Simulation summary

When a S_i⁰ center in tetragonal SiS2 (24-atom host supercell, S-rich regime) is calculated with r2SCAN, the defect formation enthalpy ΔH_f is 1.71 eV.
We ran PBEsol on a slab cut parallel to the (100) plane of NaGa4 (thickness ≈ 8 Å, In substituted for the outermost Ga) (remark: doubtful) and found that its density of states N(E) averaged over approximately E_F ± 0.2 eV is 0.313 states/eV per atom.